First-principles data

formula; case; theory; remark; result
Si(111) with each topmost Si atom capped by a single H; band of the antisymmetric C-H stretch of CH3 bonded to C (6 modes per cell) at the reacting site after the step Si-H* + Hf(NEtMe)4 → Si-Hf(NEtMe)3* + HNEtMe, 1.2 nm² surface cell; r2SCAN+rVV10; the product may have lower forms; "avg. bond length (stretching bonds) 1.094 Å; longitudinal Cartesian force constant between the bonded atoms 29.7 eV/Å²"
hydroxylated (101) face of α-cristobalite SiO₂ with 4.9 OH nm⁻² present as single silanols; "band of the Si-O stretch of OH bonded to Si (the lower in wavenumber of 2 such; one mode per cell) at the reacting site after the step O-SiH2I* + H2O → O-SiH2(OH)* + HI (earlier: SiH2I2 binds at O-H and loses I as HI), 1.6 nm² surface cell"; r2SCAN+rVV10; the product may have lower forms; "avg. bond length (stretching bonds) 1.645 Å; longitudinal Cartesian force constant between the bonded atoms 25.2 eV/Å²; share of the assigned vibration in the band 75 %"
hydroxylated α-Al₂O₃(0001) surface with 15.3 bridging OH groups per nm²; "band of the Al-O stretch of OH bonded to two Al (mixed with the motion of the slab's own bonds; one mode per cell) at the reacting site after the step O-HfCl3* + H2O → O-HfCl2(OH)* + HCl (earlier: HfCl4 binds at O-H and loses Cl as HCl), 1.4 nm² surface cell"; r2SCAN+rVV10; the product may have lower forms; "avg. bond length (stretching bonds) 1.799 Å; longitudinal Cartesian force constant between the bonded atoms 11.9 eV/Å²"
Ge(110) surface with all other sites capped by H; "band of the Ge-P stretch of PH2 bonded to Ge (mixed with the motion of the slab's own bonds; one mode per cell) at the reacting site after the step PH3(g) → PH2* + H* (at two bonded surface atoms (bare Ge and bare Ge)), 1.4 nm² surface cell"; r2SCAN+rVV10; the product may have lower forms; "avg. bond length (stretching bonds) 2.344 Å; longitudinal Cartesian force constant between the bonded atoms 8.1 eV/Å²"
β-Si₃N₄(0001) with 6.0 NH₂/nm² and 6.0 NH/nm²; band of the antisymmetric N-H stretch of weakly hydrogen-bonded NH2 bonded to Si (one mode per cell) at the reacting site after the step N-H* + SiMe2(NMe2)2 → N-SiMe(NMe2)2* + CH4, 1.5 nm² surface cell; r2SCAN+rVV10; the product may have lower forms; "avg. bond length (stretching bonds) 1.012 Å; longitudinal Cartesian force constant between the bonded atoms 41.6 eV/Å²; H···N hydrogen bond distance 2.25 Å"
hydroxylated monoclinic HfO2(-111), with 2.3 terminal OH and 2.3 bridging OH per nm²; "band of the C-C stretch of CH bonded to two C (the 2nd highest in wavenumber of 3 such; one mode per cell) at the reacting site after the step OH* + aniline → NHPh* + H2O, 1.3 nm² cell"; r2SCAN+rVV10; the product may have lower forms; "avg. bond length (stretching bonds) 1.397 Å; longitudinal Cartesian force constant between the bonded atoms 31.1 eV/Å²"
clean Si0.75Ge0.25(001)-2×1; band of the symmetric Si-H stretch of SiH3 bonded to Si (one mode per cell) at the reacting site after the step SiH4(g) → SiH3* + H* (at the two atoms of one dimer (bare Si and bare Si)), 2.4 nm² surface cell; rev-vdW-DF2; the product may have lower forms; avg. bond length (stretching bonds) 1.499 Å
pristine Ru(0001) slab; "band of the Ru-S stretch of S bonded to C and three Ru (mixed with the skeletal bend at Ru bonded to 9 Ru and S; skeletal bend at S bonded to C and three Ru; the higher in wavenumber of 2 such; one mode per cell) at the reacting site after the step EtSH → SEt* + H* (EtSH dissociates at a bond to H), 1.0 nm² surface cell"; rev-vdW-DF2; the product may have lower forms; avg. bond length (stretching bonds) 2.308 Å
Pt(111), with a quarter layer of O in fcc hollows (2×2); band of the antisymmetric Pt-O stretch of O bonded to three Pt (8 modes per cell), 1.1 nm² surface cell; DFT-PBEsol; -; avg. bond length (stretching bonds) 2.020 Å
GaN(101̄0) with 1 ML OH atop surface Ga and 1 ML H atop surface N (one per site); "band of the Ga-O stretch of OH bonded to Ga (mixed with the antisymmetric Ga-N stretch of NH bonded to three Ga; skeletal bend at NH bonded to three Ga; 6 modes per cell), 1.0 nm² surface cell"; DFT-PBEsol; -; avg. bond length (stretching bonds) 1.833 Å
hydroxylated wurtzite ZnO(0001), with 5.6 bridging OH per nm²; "band of the symmetric Mo-O stretch of O bonded to Mo and Zn (mixed with the skeletal bend at Zn bonded to four O; one mode per cell) at the reacting site after the step O-H* + MoO2Cl2 → O-MoO2Cl* + HCl, 1.1 nm² cell"; r2SCAN+rVV10; "the slab has an unscreened polarization field; the product may have lower forms"; "avg. bond length (stretching bonds) 1.784 Å; longitudinal Cartesian force constant between the bonded atoms 31.2 eV/Å²; share of the assigned vibration in the band 73 %"
hydroxylated bixbyite In2O3(111), with 3.4 bridging OH per nm²; band of the O-H stretch of OH bonded to two In (3 modes per cell), 1.8 nm² cell; rev-vdW-DF2; -; avg. bond length (stretching bonds) 0.973 Å